## In₃Ga₅N₈ [P3m1]
r²SCAN results
density: 6.472 g/cm³
mean distance to the nearest neighbour: 1.985 Å
lattice constant a: 3.312 Å
lattice constant c: 21.75 Å
mean distance from the In site to its 4 nearest neighbours: 2.111 Å

## CdCa₄SrS₆ [C2/m]
HSE06 results
density: 3.270 g/cm³
mean distance to the nearest neighbour: 2.798 Å
lattice constant a: 6.979 Å
lattice constant b: 12.20 Å
lattice constant c: 6.972 Å
β of the conventional cell: 109.0 °

## RbK₃Ge₂As₄ [Cm]
HSE06 results
density: 3.365 g/cm³
mean distance to the nearest neighbour: 2.862 Å
lattice constant a: 15.28 Å
lattice constant b: 6.602 Å
lattice constant c: 7.152 Å
β of the conventional cell: 117.7 °

## Pt₃NiCo₅ [P31m]
r²SCAN results
density: 13.77 g/cm³
mean distance to the nearest neighbour: 2.482 Å
lattice constant a: 4.570 Å
lattice constant c: 6.257 Å
mean distance from Ni to its 12 nearest neighbours: 2.591 Å
mean distance from Co to its 12 nearest neighbours: 2.590 Å

## RbCs₃H₄Se₄ [P1]
PBEsol results
density: 3.542 g/cm³
mean distance to the nearest neighbour: 2.055 Å
lattice constant a: 7.307 Å
lattice constant b: 7.310 Å
lattice constant c: 7.805 Å
mean distance from Cs to its 10 nearest neighbours: 3.556 Å

## SnLiCsBr₂Cl₄ [C2]
HSE06 results
density: 2.993 g/cm³
mean distance to the nearest neighbour: 2.611 Å
lattice constant a: 6.778 Å
lattice constant b: 11.60 Å
lattice constant c: 7.920 Å
β of the conventional cell: 93.28 °

## Ga₂Li₂Se₃S [C2]
r²SCAN results
density: 3.904 g/cm³
mean distance to the nearest neighbour: 2.374 Å
lattice constant a: 12.08 Å
lattice constant b: 5.831 Å
lattice constant c: 5.766 Å
β of the conventional cell: 117.8 °

## Rb₂NaTeF [P4/mmm]
PBEsol results
density: 3.855 g/cm³
mean distance to the nearest neighbour: 2.821 Å
lattice constant a: 5.412 Å
lattice constant c: 5.008 Å
mean distance from the Na site to its 2 nearest neighbours: 2.504 Å

## MgGe2HgTe4 [P2/m]
PBEsol results
density: 6.985 g/cm³
mean distance to the nearest neighbour: 2.934 Å
lattice constant a: 7.270 Å
lattice constant b: 4.194 Å
lattice constant c: 7.329 Å
β of the conventional cell: 110.5 °

## Al₈Y₃Ba [P3m1]
r²SCAN results
density: 4.005 g/cm³
mean distance to the nearest neighbour: 2.942 Å
lattice constant a: 5.667 Å
lattice constant c: 9.239 Å
mean distance from the Y site to its 16 nearest neighbours: 3.342 Å

## Mg₂SrBa₂As₄ [C2/m]
r²SCAN results
density: 4.585 g/cm³
mean distance to the nearest neighbour: 2.830 Å
lattice constant a: 16.83 Å
lattice constant b: 4.608 Å
lattice constant c: 7.116 Å
β of the conventional cell: 111.1 °

## ScCa₂S₃ [P-3m1]
PBEsol results
density: 3.035 g/cm³
mean distance to the nearest neighbour: 2.696 Å
lattice constant a: 3.827 Å
lattice constant c: 9.547 Å
mean distance from the Sc site to its 6 nearest neighbours: 2.634 Å

## AuCNS [Pnnm]
PBEsol results
density: 5.574 g/cm³
mean distance to the nearest neighbour: 1.499 Å
lattice constant a: 7.756 Å
lattice constant b: 10.53 Å
lattice constant c: 3.723 Å
mean distance from Au to its nearest neighbour: 2.002 Å

## Ti3VC2P2 [P3m1]
r²SCAN results
density: 4.791 g/cm³
mean distance to the nearest neighbour: 2.222 Å
lattice constant a: 3.153 Å
lattice constant c: 11.29 Å
mean distance from the P site to its first shell of neighbours: 2.705 Å

## Al₅Rh₃Ru₂ [P4/mmm]
r²SCAN results
density: 8.121 g/cm³
mean distance to the nearest neighbour: 2.562 Å
lattice constant a: 2.977 Å
lattice constant c: 14.90 Å
mean distance from the Ru site to its 8 nearest neighbours: 2.552 Å

## Si₆C₃Sn₂Ge [Fmm2]
r²SCAN results
density: 3.992 g/cm³
mean distance to the nearest neighbour: 1.983 Å
lattice constant a: 8.925 Å
lattice constant b: 10.86 Å
lattice constant c: 8.831 Å
mean distance from Sn to its 2 nearest neighbours: 2.232 Å

## In₃Pd₂ [P-3m1], -2% uniaxial deformation along [11-20]
r²SCAN results
density: 9.327 g/cm³
mean distance to the nearest neighbour: 2.745 Å
shortest distance from In to its first shell of neighbours: 2.734 Å
longest distance from In to its first shell of neighbours: 3.334 Å
mean transverse strain: 0.692 %

## Pt₂SnS₂Te₄ [C2/m]
r2SCAN+D3(BJ) results
density: 8.015 g/cm³
mean distance to the nearest neighbour: 2.563 Å
lattice constant a: 13.12 Å
lattice constant b: 3.947 Å
lattice constant c: 8.785 Å
β of the conventional cell: 99.18 °

## Rb₂CsBr₃F₆ [C2/m]
PBEsol results
density: 3.226 g/cm³
mean distance to the nearest neighbour: 2.200 Å
lattice constant a: 8.082 Å
lattice constant b: 13.99 Å
lattice constant c: 6.556 Å
β of the conventional cell: 114.1 °

## SrNaTeI [R3m]
r²SCAN results
density: 4.086 g/cm³
mean distance to the nearest neighbour: 3.250 Å
lattice constant a: 4.749 Å
lattice constant c: 22.79 Å
mean distance from the Sr site to its 6 nearest neighbours: 3.345 Å

## Tl₂H₂TeSe [P-1]
HSE06+D3 results
density: 5.984 g/cm³
mean distance to the nearest neighbour: 2.090 Å
lattice constant a: 4.304 Å
lattice constant b: 7.417 Å
lattice constant c: 11.49 Å
mean distance from Se to its 9 nearest neighbours: 3.376 Å

## BiAuAs [P3m1]
r²SCAN results
density: 11.29 g/cm³
mean distance to the nearest neighbour: 2.723 Å
lattice constant a: 4.093 Å
lattice constant c: 4.875 Å
mean distance from the Bi site to its 6 nearest neighbours: 3.005 Å

## rock-salt barium telluride, ε_biax = -1.5% in the (110) plane
PBEsol results
density: 5.343 g/cm³
mean distance to the nearest neighbour: 3.422 Å
shortest distance from Ba to its first shell of neighbours: 3.422 Å
longest distance from Ba to its first shell of neighbours: 3.469 Å
strain normal to the (110) plane: 1.161 %
experiment: unstrained BaTe (Fm-3m): density 5.13 g/cm³ (298 K)

## AgAu4Sn [F-43m]
PBEsol results
density: 14.64 g/cm³
mean distance to the nearest neighbour: 2.883 Å
lattice constant a: 7.722 Å
mean distance from the Au site to its 6 nearest neighbours: 2.730 Å